DFT-PBE gives B6FeV2 in P6/mmm (no spin) a ρ_calc of 5.40 g/cm^3, a cohesive energy (E_coh) of 6.44 eV atom⁻¹ and a D(EF) of 0.39 per eV per atom.
hybrid DFT (HSE06) gives MgH2 (magnesium hydride) in P63/mmc a calculated Eg of 0.6 eV.
r2SCAN+rVV10 predicts that C2K2Pt in P-3m1 has a ρ_calc of 4.25 g/cm^3, a formation energy ΔEcp relative to the most competing phases of -35 meV atom⁻¹ and a cohesive energy (E_coh) of 4.82 eV atom⁻¹.
DFT-PBE gives Cs2Te (cesium telluride) in Pnma an atomic volume of 55 Å³ per atom.
DFT (r2SCAN) gives Fe2H2In2O7 in P-3m1 an atomic volume of 11 Å³ per atom.
hybrid DFT (HSE06) gives K2PtSe2 in Immm a calculated Eg of 2.0 eV.
DFT-PBE gives BeLi4O3 in P-1 a ρ_calc of 2.15 g/cm^3 and a cohesive energy (E_coh) of 4.47 eV atom⁻¹.
DFT (r2SCAN) gives Cu2MgSi2 in I4/mmm a calculated Eg of 0.0 eV.